With r²SCAN+rVV10, we obtain for a single adatom of Co on Cu(111) with one quarter of its top-layer sites taken by Ag (remark: the added element's arrangement is assumed) a minimum adatom–Cu distance at the TS of the lowest-barrier hop of 2.22 Å, a z_TS − z_top(clean) for the lowest-barrier hop of 1.55 Å, a Bader charge at the transition state of the lowest-barrier hop of 0.24 e and a magnitude of the adatom's Hirshfeld spin moment at the transition state of the lowest-barrier hop of 2.11 Bohr magnetons.